First-principles data

Crystal; Case; Theory; Remark; Result
single Cu atom adsorbed at an A-type, square-microfaceted step of Zn(0001); -; r2SCAN+rVV10; the adatom is metastable, as it's lower once it enters or rearranges the surface; relative energy of the lower-edge step site (terrace = 0) -1.155 eV
SiO2(101) surface (α-cristobalite) bearing 4.9 OH/nm² as single silanols; "reaction O-SbI2* + H2O → O-SbI(OH)* + HI (co-reactant's ligand exchange; following O-H* + SbI3 → O-SbI2* + HI; the grafted Sb is bonded to one O of the surface), 1.63 nm² simulation cell"; transition-state theory on RPBE//r2SCAN+rVV10; "r2SCAN+rVV10 missed its lab check on barriers; a lower path may exist"; "log10[k(300 °C)/s⁻¹], starting from the adsorbed state 3.8; log10[k(400 °C)/s⁻¹], starting from the adsorbed state 4.9"